HSE06 predicts that an As dangling bond (backed by one As, one Ga and one In) near the interface of Al2O3 on As-terminated In0.5Ga0.5As(001) (0.9 Å into the In0.5Ga0.5As from interface 1, the upper As-terminated (001) face of In0.5Ga0.5As against Al2O3) (remark: one site in one model; the carrier is trapped on other atoms nearby; this method failed its lab check on Si and SiC) has a Fermi level position above the In₀.₅Ga₀.₅As VBM where the stable charge state changes between 0 and -1 of 0.14 eV.